{"compound": "IrPdGe2", "space_group": "Pmc21", "method": "r2SCAN", "principal component of the electric field gradient at the palladium site [×10²¹ V/m²]": 5.05, "EFG asymmetry (Pd)": 0.11, "absolute value of the nuclear quadrupole coupling constant of palladium [MHz]": 80.6, "highest-frequency Pd NQR line [MHz]": 24.1}
{"compound": "AcMg₃P₃", "space_group": "R3̄", "method": "r2SCAN+rVV10", "principal component of the electric field gradient at the phosphorus site [×10²¹ V/m²]": 1.48, "EFG asymmetry (P)": 1}
{"compound": "Ba₂V₃O₈(OH)", "space_group": "P2₁/m", "method": "r2SCAN+U", "principal component of the electric field gradient at the hydrogen site [×10²¹ V/m²]": 3.26, "EFG asymmetry (H)": 0.03, "absolute value of the nuclear quadrupole coupling constant of hydrogen [MHz]": 0.225, "highest-frequency H NQR line [MHz]": 0.170}
{"compound": "K₂GeBr₄", "space_group": "Fdd2", "method": "r2SCAN+rVV10", "principal component of the electric field gradient at the potassium site [×10²¹ V/m²]": 1.12, "EFG asymmetry (K)": 0.73, "absolute value of the nuclear quadrupole coupling constant of potassium [MHz]": 1.63, "highest-frequency K NQR line [MHz]": 0.887, "principal component of the electric field gradient at the germanium site [×10²¹ V/m²]": 8.17, "EFG asymmetry (Ge)": 0.64}
{"compound": "FrLiMgTe₂", "space_group": "I4̄m2", "method": "r2SCAN+rVV10", "principal component of the electric field gradient at the francium site [×10²¹ V/m²]": -4.09, "EFG asymmetry (Fr)": 0.00, "principal component of the electric field gradient at the lithium site [×10²¹ V/m²]": -0.007, "EFG asymmetry (Li)": 0.00, "absolute value of the nuclear quadrupole coupling constant of lithium [MHz]": 0.0069, "highest-frequency Li NQR line [MHz]": 0.0034}
{"compound": "C₈H₁₆HgN₆S₂", "space_group": "C2/c", "method": "r2SCAN+rVV10", "principal component of the electric field gradient at the sulfur site [×10²¹ V/m²]": 20.7, "EFG asymmetry (S)": 0.64, "absolute value of the nuclear quadrupole coupling constant of sulfur [MHz]": 34.7, "highest-frequency S NQR line [MHz]": 18.5}
{"compound": "Rb6Si2O7", "space_group": "P21/c", "method": "r2SCAN", "principal component of the electric field gradient at the silicon site [×10²¹ V/m²]": 3.89, "EFG asymmetry (Si)": 0.05}
{"compound": "Ca2ScNi7P3", "space_group": "I-4m2", "method": "r2SCAN", "principal component of the electric field gradient at the calcium site [×10²¹ V/m²]": 1.15, "EFG asymmetry (Ca)": 0.01, "absolute value of the nuclear quadrupole coupling constant of calcium [MHz]": 1.13, "highest-frequency Ca NQR line [MHz]": 0.243, "principal component of the electric field gradient at the scandium site [×10²¹ V/m²]": 1.24, "EFG asymmetry (Sc)": 0.00}